Simulation summary

r2SCAN+rVV10 predicts that the (011) facet of Pr6RuBr10 (No. 2) (outermost layer Br, subsurface Br (out of PrBr), Br, Pr, Pr (out of PrBr) and PrBr) (remark: 4f levels left out) has a theoretical Eg,surf of 0.33 eV.

r2SCAN+rVV10 gives the (11-1) surface of VPS4 (C2/m) (ending in S over S, P and V) a theoretical Eg,surf of 0.59 eV.

r2SCAN+rVV10 predicts that the (110) facet of Pb2Ti3O8 (No. 12) (outermost layer O, subsurface O and Pb) has a theoretical Eg,surf of 1.89 eV.

r2SCAN+rVV10 predicts that the (100) facet of Cs6GaSb3 (No. 11) (outermost layer Cs, subsurface Cs and Cs) has a theoretical Eg,surf of 0.45 eV.

r2SCAN predicts that the (0001) facet of Ba3ZnO4 (No. 167) (outermost layer half a layer of O, subsurface Ba3ZnO3) has a theoretical Eg,surf of 2.15 eV.

r2SCAN predicts that the (0001) surface of Cs2TcF6 (P-3m1) (ending in Cs over 3 F) has a theoretical Eg,surf of 2.88 eV.

r2SCAN gives the (001) surface of BaW2TeO9 (P21) (ending in O over Te) a theoretical Eg,surf of 3.51 eV.

r2SCAN+rVV10 predicts that the (001) facet of C4H12CaO10 (No. 2) (outermost layer O, subsurface H) has a theoretical Eg,surf of 4.44 eV.

r2SCAN+U predicts that the (011) facet of MnTaO4 (No. 13) (outermost layer O, subsurface Mn) has a theoretical Eg,surf of 0.93 eV.

r2SCAN gives the (10-1) facet of SrTa2O6 (strontium metatantalate) (No. 12) (outermost layer O, subsurface O and Ta) a theoretical Eg,surf of 3.92 eV.

r2SCAN predicts that the (100) facet of arsenopyrite iron arsenic sulfide (outermost layer As, subsurface Fe) has a theoretical Eg,surf of 0.27 eV.

r2SCAN gives the (011) facet of Sr2VO4Cl (No. 57) (outermost layer O, subsurface Cl) a theoretical Eg,surf of 3.54 eV.

r2SCAN gives the (10-11) facet of LaInO3 (lanthanum indate) (No. 194) (outermost layer half a layer of La, subsurface 2 O) a theoretical Eg,surf of 2.47 eV.

r2SCAN+rVV10 gives the (102) facet of Bi2OSe2 (No. 129) (outermost layer Bi, subsurface Bi and O) a theoretical Eg,surf of 0.40 eV.

r2SCAN predicts that the (100) surface of AgGaS2 (Pna21) (ending in S over Ag) has a theoretical Eg,surf of 1.52 eV.

r2SCAN predicts that the (101) facet of alpha-yttrium fluorosulfide (No. 129) (outermost layer S, subsurface F) has a theoretical Eg,surf of 1.44 eV.

r2SCAN+U gives the (10-11) surface of BaMn2F6 (P-31m) (ending in F over F and Mn) a theoretical Eg,surf of 3.23 eV.

r2SCAN gives the (01-15) surface of Ba2CaV2O8 (R-3m) (ending in O over 2 O, O and Ba2CaV2) a theoretical Eg,surf of 3.91 eV.

r2SCAN gives the (01-1) facet of AlVO4 (aluminum vanadate) (No. 2) (outermost layer O, subsurface 2 O) a theoretical Eg,surf of 2.94 eV.

r2SCAN predicts that the (100) facet of MgZn2F6 (No. 136) (outermost layer 3 F, subsurface MgZn2) has a theoretical Eg,surf of 4.89 eV.

r2SCAN+U predicts that the (001) facet of thortveitite-type manganese pyroarsenate (outermost layer half a layer of Mn, subsurface 2 O) has a theoretical Eg,surf of 2.41 eV.

r2SCAN gives the (113) facet of LaFeAsO (La-1111) (No. 129) (outermost layer half a layer of Fe2As2, subsurface La, 2 O, La, Fe2As2 and La) a theoretical Eg,surf of 0.26 eV.

r2SCAN+rVV10 predicts that the (10-11) facet of Ba3Al3P5 (No. 167) (outermost layer Al, subsurface Al and P) has a theoretical Eg,surf of 1.28 eV.

r2SCAN predicts that the (01-12) facet of Sr3CoIrO6 (No. 167) (outermost layer half a layer of SrCo, subsurface O) has a theoretical Eg,surf of 0.00 eV.

r2SCAN+U predicts that the (001) facet of W2O2(PO4)(P2O7) (No. 2) (outermost layer O, subsurface O and WO2) has a theoretical Eg,surf of 1.09 eV.

r2SCAN gives the (101) surface of CoSF (P2/m) (ending in F over S) a theoretical Eg,surf of 0.39 eV.

r2SCAN predicts that the (110) facet of Ag2CdSiO4 (No. 82) (outermost layer half a layer of AgCd, subsurface O) has a theoretical Eg,surf of 0.25 eV.

r2SCAN gives the (010) surface of Gd4Al4O11 (Pm) (ending in half a plane of Gd2O over 2 O) a theoretical Eg,surf of 0.58 eV.

r2SCAN+U gives the (01-12) facet of SrNiF6 (No. 166) (outermost layer F, subsurface 2 F) a theoretical Eg,surf of 1.48 eV.

r2SCAN+U gives the (001) surface of Ga2CrMoO6 (C2/c) (ending in 3 O over Ga) a theoretical Eg,surf of 1.49 eV.

r2SCAN+rVV10 gives the (10-12) facet of CaAl2Si2-type BaCd2As2 (outermost layer half a layer of Ba, subsurface Cd) a theoretical Eg,surf of 0.74 eV.

r2SCAN+rVV10 gives the (40-1) facet of BiInS (No. 12) (outermost layer Bi, subsurface InS) a theoretical Eg,surf of 0.74 eV.